DFT (r2SCAN) run on silicon telluride (space group C2, #5), carriers: electrons, per-atom: 0.05 finished: superconducting critical temperature Tc with 0.05 added electrons per atom in r2SCAN = 1.6 K, Tc (anisotropic, r2SCAN, 0.05 e⁻/atom doping) = 1.5 K, e-ph coupling parameter for 0.05 excess electrons per atom using the r²SCAN functional = 0.56, Allen-Dynes logarithmic average frequency ωln for n-type doping of 0.05 carriers per atom, calculated with r2SCAN = 8.5 meV
DFT (r2SCAN) run on orthorhombic strontium plumbate (space group Pnma, #62), carriers: electrons, per-atom: 0.05 finished: superconducting critical temperature Tc with 0.05 added electrons per atom in r2SCAN = 1.6 K, Tc (anisotropic, r2SCAN, 0.05 e⁻/atom doping) = 1.6 K, e-ph coupling parameter for 0.05 excess electrons per atom using the r²SCAN functional = 0.42, Allen-Dynes logarithmic average frequency ωln for n-type doping of 0.05 carriers per atom, calculated with r2SCAN = 33.4 meV
DFT (r2SCAN) run on GaS (space group R3m), carriers: electrons, per-atom: 0.05 finished: superconducting critical temperature Tc with 0.05 added electrons per atom in r2SCAN = 10.7 K, Tc (anisotropic, r2SCAN, 0.05 e⁻/atom doping) = 11.0 K, e-ph coupling parameter for 0.05 excess electrons per atom using the r²SCAN functional = 0.96, Allen-Dynes logarithmic average frequency ωln for n-type doping of 0.05 carriers per atom, calculated with r2SCAN = 14.5 meV